Computed values

crystal  case  theory  remark  E_seg (9th → 3rd atomic layer, beneath a dimer row), negative when favorable [eV]
clean P-terminated Si(001)-2×1  neutral In atom on Si's site, 2.36 nm² supercell  rev-vdW-DF2//r²SCAN+rVV10  r2SCAN+rVV10 missed its lab check; includes a rearrangement of the surface  0.24